Computed values

At the G0W0 with spin-orbit coupling level, KSbTe2 (C2/c) shows a calculated bandgap of 1.5 eV. According to r2SCAN+U, KO9OsSr2Ti2 (P-3m1, #164) has a calculated bandgap of 0.6 eV. At the HSE level, AlLa4O24Sc7Y4 (P1, #1) shows a calculated bandgap of 6.1 eV. According to r2SCAN+U, BInMnO5 (Pnna, #52) has a calculated bandgap of 2.0 eV.